GGA-PBEsol gives an antimony-for-scandium substitution (Sb_Sc) in ScZrS (No. 129) (on 1 of 8 sublattice sites) a density of states within about 0.4 eV of the Fermi level of 0.688 states/eV per atom.
SG4 gives an aluminum-for-zinc substitution (Al_Zn) in LaPt2ZnSi (No. 129) (25% Al doping) a density of states within about 0.4 eV of the Fermi level of 0.685 states/eV per atom.
r2SCAN meta-GGA predicts that Sc3Hf4Zr4 (No. 2) has a density of states within about 0.4 eV of the Fermi level of 1.302 states/eV per atom.
r²SCAN+D3(BJ)-ATM+SOC predicts that TaZn3 (P-6m2) has a density of states within about 0.4 eV of the Fermi level of 0.483 states/eV per atom.
HSE06 hybrid DFT predicts that a niobium-for-tantalum substitution (Nb_Ta) (next to 6 Ir, 5 Si and 4 Ta) in ZrTa3Ir4Si4 (No. 6) (on 1 of 6 sublattice sites) has a density of states within about 0.4 eV of the Fermi level of 0.292 states/eV per atom.
r²SCAN+rVV10 predicts that a neutral In-on-Cr antisite in InCrFBr2 (P4/mmm) (30-atom cell) has a density of states within about 0.4 eV of the Fermi level of 0.131 states/eV per atom, a net spin moment of the cell of 19.03 μB and a largest spin moment on one atom of 3.189 μB.
DFT-LDA gives a neutral iridium monovacancy (V_Ir) (site 2 of 4) in Y3ZrIr8 (No. 8) (36 atoms per supercell) (remark: doubtful: the average over energy may be far from the value at the Fermi level itself, and can even change the other way) a density of states within about 0.4 eV of the Fermi level of 0.750 states/eV per atom.
HSE12s gives a neutral Br vacancy in K2IrBr6 (Fm-3m) (36-atom cell) a density of states within about 0.4 eV of the Fermi level of 0.747 states/eV per atom.
HSE06 hybrid DFT predicts that ScCu2Al (Fm-3m) has a density of states within about 0.4 eV of the Fermi level of 0.278 states/eV per atom.
GGA-PBEsol gives a germanium-for-indium substitution (Ge_In) in Ca2Au3InAl4 (No. 115) (on 1 of 4 sublattice sites) a density of states within about 0.4 eV of the Fermi level of 0.398 states/eV per atom.
r2SCAN meta-GGA predicts that a molybdenum substitutional (Mo_Rh) in fcc Rh (on 1 of 27 sublattice sites) has a density of states within about 0.4 eV of the Fermi level of 1.202 states/eV per atom.
GGA-PBEsol predicts that a neutral native magnesium interstitial (Mg_i) in Mg3CuAl3Ge2 (No. 157) (27 atoms per supercell) has a density of states within about 0.4 eV of the Fermi level of 0.278 states/eV per atom.
GGA-PBEsol predicts that a thallium-for-indium substitution (Tl_In) (11-fold site) in Pd2In3 (No. 164) (on 1 of 27 sublattice sites) has a density of states within about 0.4 eV of the Fermi level of 0.272 states/eV per atom.
GGA-PBEsol predicts that Zr2Si (I4/mcm) has a density of states within about 0.4 eV of the Fermi level of 0.611 states/eV per atom.
r2SCAN meta-GGA gives Sc5Pd4Si6 (No. 12) a density of states within about 0.4 eV of the Fermi level of 0.295 states/eV per atom.
LDA+U gives Na3Li3Zn2NiO6 (No. 157) a density of states within about 0.4 eV of the Fermi level of 0.181 states/eV per atom, a spin polarisation near the Fermi level of -99.97 % and a largest spin moment on one atom of 1.597 μB.